anti-CdI2-type Ti2O [No. 164], gold dopant on a titanium site (Au_Ti), 12.5% Au
functional: DFT-r2SCAN
density of states N(E) averaged over approximately EF ± 0.4 eV: 0.586 states/eV per atom

FePd2Au [P4/mmm], (110) surface, 5.9 Å film
functional: EAM (force field)
surface energy per unit area: 1.5 J/m2

LaZr2CrN4 [P21/m], P substituting for N (next to 1 Cr), 1 in 16
functional: HISS
density of states N(E) averaged over approximately EF ± 0.4 eV: 0.135 states/eV per atom
degree of spin polarisation around EF: -38.79 %
total magnetization of the cell: 14.89 μ_B
maximum local spin moment: 3.215 μ_B

Cr2NiCN [No. 36]
functional: SevenNet-0 (machine-learned potential)
K0: 228 GPa

NbNi8 [No. 139], (100) face, 7.5 Å film
functional: MACE-MPA-0 (machine-learned potential)
surface energy per unit area: 2.4 J/m2

Mn2AlGaGe2 [No. 74]
functional: PET-OMat-S (machine-learned potential)
Hill-averaged shear modulus GH: 54.68 GPa
Young's modulus (Voigt–Reuss–Hill average): 141.4 GPa
highest phonon frequency at q = 0 for the cell used in the calculation: 331.5 cm^-1
mixing energy relative to MnGaGe and MnAlGe in the P4/nmm structure: 1.775 meV per atom
Hill-averaged Poisson ratio: 0.293
isotropic aggregate VP: 5.361 km/s

AuSiAs [P1]
functional: DFT-r2SCAN
cell parameter a: 4.812 Å
lattice constant b: 4.818 Å
c lattice constant: 6.239 Å

Li2ZrF6 [No. 162], (10-11) face, 6.3 Å film
functional: DFT-HSE06
electron affinity: 2.4 eV